Simulation summary

| compound | case | functional | remark | result |
|---|---|---|---|---|
| In-Zn-O in the amorphous phase (In:Zn at. ratio 5:1) | O atom (bonded to 3 In; 3.26 Å from the defect) at an O vacancy holding one H (charge +1; as H on metal; the missing O was bonded to 3 In; nearest metals In at 2.1 Å, In at 2.3 Å, In at 2.4 Å, Zn at 3.1 Å and In at 3.8 Å) | DFT-r2SCAN | such values missed their lab check; a learned potential made the glass | quadrupole coupling C_Q of ¹⁷O -4.96 MHz; field-gradient asymmetry η 0.74 |
| Si0.5Ge0.5(100), with OH on each dimer's Si and H on its Ge, on alternate sides of the row | reaction O-H* + TiCl4 → O-TiCl3* + HCl (first ligand exchange), 1.22 nm² surface cell | transition-state theory on rev-vdW-DF2//r2SCAN+rVV10 | r2SCAN+rVV10 missed its lab check on barriers; one random arrangement of the alloy | log10 of the rate constant of crossing the barrier in s⁻¹ (from the adsorbed state, 400 °C) 10.3 |